{"formula": "Ir_6 adsorbed on F-covered α-cristobalite SiO2(101) (4.9 F/nm²)", "case": "lowest-energy structure found, unreacted with the surface", "xc": "r2SCAN+rVV10", "remark": "this method missed its lab check; an atom lies within the surface; includes the cost of raising sunken adatoms to the surface; rests on an intact structure that is metastable against reacting with the surface", "binding energy per atom relative to isolated adatoms (positive = bound) [eV]": 3.25}
{"formula": "erbium-doped wurtzite GaN (41.7% of cation sites)", "case": "zero stress, one Ga28Er20N48 special quasirandom structure (SQS)", "xc": "r2SCAN+rVV10", "mean basal-plane Born effective charge of Ga (⊥ c) [e]": 2.75, "Z*33(Ga), mean, with axis 3 along c [e]": 2.81, "mean basal-plane Born effective charge of Er (⊥ c) [e]": 2.98, "Z*33(Er), mean, with axis 3 along c [e]": 3.28, "mean basal-plane Born effective charge of N (⊥ c) [e]": -2.85, "Z*33(N), mean, with axis 3 along c [e]": -3.00}
{"formula": "F on O's site in a stack of amorphous SiO2 between Mo(110) electrodes with 1.8 more O per nm²", "case": "9.1 Å from the electrode's outer plane at interface 1, in the amorphous SiO2, at a site bonded to 2 Si, 8.9×10¹³ per cm²", "xc": "DFT-HSE06", "remark": "one site in one model; another charge is nearly as low", "charge state at the electrode Fermi level [e]": 1, "defect-to-electrode electron transfer (Bader charge analysis)": 0.39, "F–Si bond length, the shortest bond of the F atom [Å]": 1.72, "Bader charge on F [e]": -0.90}
{"formula": "diamond cubic Si", "sg": "Fd-3m", "case": "interstitial vanadium (V, which isn't a vacancy)", "xc": "G0W0@r2SCAN + r2SCAN relaxation energies", "remark": "a lower state may be missing; less sure for a partly filled d or f shell; a charge may not be stable; not converged with the cell's size; not checked against measurements", "charge-state transition level (0/−) referenced to the VBM [eV]": 1.22}